{"formula": "CuAl2", "sg": "I4/mcm", "case": "Mg in solid solution, rich limits from the elemental reference phases or the onset of spontaneous vacancy formation, neglecting secondary compound phases", "xc": "optB86b-vdW on r2SCAN geometries", "remark": "the same calculation in r2SCAN missed its lab check; this route is in doubt", "equilibrium activation energy for diffusion by the Al vacancy mechanism, relative to its most stable site (Cu-rich limit) [eV]": 1.60, "equilibrium activation energy Q for diffusion via Al vacancies in the Al-rich limit, measured from its lowest-energy site [eV]": 1.84}
{"formula": "TiAl3", "sg": "I4/mmm", "case": "dissolved Ir, rich limits set by the pure elements or spontaneous vacancies, ignoring other compounds", "xc": "PBEsol on r2SCAN geometries", "remark": "the same calculation in r2SCAN missed its lab check; this route is in doubt", "equilibrium activation energy for diffusion by the Al vacancy mechanism, relative to its most stable site (Ti-rich limit) [eV]": 3.01, "equilibrium activation energy Q for diffusion via Al vacancies in the Al-rich limit, measured from its lowest-energy site [eV]": 4.62}
{"formula": "Al3Sc", "sg": "Pm-3m", "case": "Pd in solid solution, rich limits from the elemental reference phases or the onset of spontaneous vacancy formation, neglecting secondary compound phases", "xc": "optB86b-vdW on r2SCAN geometries", "remark": "the same calculation in r2SCAN missed its lab check", "equilibrium activation energy Q for diffusion via Al vacancies in the Al-rich limit, measured from its lowest-energy site [eV]": 2.87, "equilibrium activation energy for diffusion by the Al vacancy mechanism, relative to its most stable site (Sc-rich limit) [eV]": 2.23}